First-principles data

At the the mean of r2SCAN and BEEF-vdW level, O* on Ru_ML/Os/Ru(0001) shows an O adatom adsorption energy (1/4 ML) of -2.78 eV, an O adsorption energy (θ = 1/4 → 1/2 ML) of -2.21 eV, an adsorption energy of oxygen on increasing the coverage from 1/2 to 1 ML of -1.60 eV, a ΔΦ at 1/4 ML of 0.24 eV, a ν(O–surface) at 1/4 ML coverage of 487 cm^-1 and an energy of interchanging the first and second layers of the O-covered surface of 0.17 eV/atom.
According to HSE06, H diffusing in amorphous SiO2 by the P-Si(IV)-CH2 pathway with two O atoms replaced by P and CH2 (model E, around site no. 31, θ(Si-O-Si) = 120° and 120°) has a formation energy (reference: atom in c-Si) of -2.91 eV and a migration energy barrier of 2.80 eV.
According to HSE06 with spin–orbit coupling, substitutional Ga on Ge site 4 (3 Ti, 2 Ge and 2 Si neighbors) in the amorphous Ti0.33(Si,Ge)0.67 contact film on Si0.5Ge0.5 (sample 3) has a segregation energy E_seg from the bulk of -0.906 eV and an electron SBH shift of 0.122 eV.
According to a tunnelling model on HSE06 with spin–orbit coupling, In for Si in plane 4 (site 1, with 4 Si as neighbours) at a contact of amorphous Pt0.50Si0.50 on Si, sample 1 has a log₁₀(ρ_c in Ω·cm²) of -9.12.
At the PET-MAD (a learned potential, unrelaxed) level, the In_Si defect coordinated to 2 Mo and 3 Si at site 3 in plane 1 of Si/a-Mo0.33Si0.67 junction sample 2 shows a segregation energy E_seg from the bulk of 0.111 eV.
At the the mean of r2SCAN and BEEF-vdW level, O on W(110) exposed to 1 L O2 at 350 K shows an adsorption energy of the last O atoms added of -4.15 eV and an average adsorption energy E_ads per oxygen adatom of -4.11 eV.
At the HSE06 (VASP) level, an O adlayer on a monolayer Pd film on Pt(111) under an imposed strain of +2% shows an O adatom adsorption energy (1/4 ML) of -1.34 eV and a ΔΦ at 1/4 ML of 0.67 eV.
According to LDA (SIESTA, on a learned potential's structure, single-ζ), the (100) twist boundary (Σ5) of copper has an area-specific resistance (ASR) of 0.1557 fΩ m².
According to PET-MAD (a learned potential), oxygen adsorbed on Zr(0001) strained by +6.5% has an O adatom adsorption energy (1/4 ML) of -7.37 eV, an O adsorption energy (θ = 1/4 → 1/2 ML) of -6.95 eV, an adsorption energy of oxygen on increasing the coverage from 1/2 to 1 ML of -6.51 eV and a ν(O–surface) at 1/4 ML coverage of 444 cm^-1.
At the r2SCAN (VASP) level, oxygen adsorbed on Pt(111) strained by -2% shows an O adatom adsorption energy (1/4 ML) of -1.11 eV, an O adsorption energy (θ = 1/4 → 1/2 ML) of -0.33 eV, an adsorption energy of oxygen on increasing the coverage from 1/2 to 1 ML of 0.863 eV and a ν(O–surface) at 1/4 ML coverage of 501 cm^-1.
At the r2SCAN (our DFT code) level, oxygen on Ir(111) at -2% strain shows an O adatom adsorption energy (1/4 ML) of -1.62 eV and a ΔΦ at 1/4 ML of 0.51 eV.
At the PET-MAD (a learned potential) level, a Σ17(223) grain boundary in Cu with C in hole 1 and C in hole 2, in a 2-fold cell shows an average segregation energy per defect of -0.815 eV, a GB energy of 0.217 J/m2 and an excess volume V_ex of 0.304 Å.
At the PET-MAD (a learned potential) level, a Σ5(310) tungsten grain boundary with nitrogen occupying interstitial position 3 shows an average segregation energy per defect of -2.57 eV and an excess volume V_ex of 0.564 Å.
At the PET-MAD (a learned potential) level, O on Mo(110) exposed to 1000 L O2 at 300 K shows an adsorption energy of the last O atoms added of -4.24 eV and an average adsorption energy E_ads per oxygen adatom of -4.74 eV.
According to BEEF-vdW (VASP, free layers: 2, layers: 6), oxygen adsorbed on Ti(0001) has an O adatom adsorption energy (1/4 ML) of -5.79 eV, an O adsorption energy (θ = 1/4 → 1/2 ML) of -5.44 eV, a ΔΦ at 1/4 ML of -0.11 eV and a ν(O–surface) at 1/4 ML coverage of 456 cm^-1.
At the BEEF-vdW (VASP) level, O2 on Re(0001), with oxygen at 3/4 ML shows an O2 dissociation barrier of 0.13 eV, an O2 dissociative chemisorption energy of -6.10 eV and an electron work function prior to the arrival of O2 of 6.49 eV.